[HSE06 on r2SCAN geometries] a-InGaZnO4 obtained at a quenching rate of 3 K ps⁻¹, O atom (bonded to 1 In, 1 Ga and 2 Zn; 2.49 Å from the defect) at interstitial H (charge -1; as H on metal; nearest metals Zn at 1.7 Å, In at 2.0 Å, Ga at 2.4 Å, Zn at 3.0 Å and Ga at 3.1 Å) (remark: such values missed their lab check; a learned potential made the glass; usually not the lowest form at this charge): ¹⁷O quadrupolar coupling constant C_Q = 2.47 MHz
[LAK on r2SCAN geometries] a-In-Zn-O (cation ratio In:Zn = 1:5), O atom (bonded to 4 Zn; 2.99 Å from the defect) at an O vacancy holding one H (charge +1; as H on metal; the missing O was bonded to 4 Zn; nearest metals Zn at 1.9 Å, Zn at 2.0 Å, Zn at 2.0 Å, Zn at 2.8 Å and Zn at 3.1 Å) (remark: such values missed their lab check; a learned potential made the glass): ¹⁷O quadrupolar coupling constant C_Q = 2.24 MHz
[r2SCAN meta-GGA] amorphous Ga2O3, O atom (bonded to 3 Ga; 2.55 Å from the defect) at an O vacancy holding one H (charge -1; as H on metal; the missing O was bonded to 3 Ga; nearest metals Ga at 1.5 Å, Ga at 1.7 Å, Ga at 2.2 Å, Ga at 2.9 Å and Ga at 3.4 Å) (remark: such values missed their lab check; a learned potential made the glass; metals trap two of the electrons, and in HSE06 such forms are almost never as stable as charge +1; includes a lasting rearrangement of the glass): ¹⁷O quadrupolar coupling constant C_Q = 6.18 MHz, quadrupole asymmetry parameter η = 0.37
[HSE06 on r2SCAN geometries] a-Ga-Zn-O (cation ratio Ga:Zn = 1:2), O atom (bonded to 1 Ga and 3 Zn at 1.86 to 2.16 Å), pristine structure from quench run 2 (remark: such values missed their lab check; a learned potential made the glass): ¹⁷O quadrupolar coupling constant C_Q = 2.10 MHz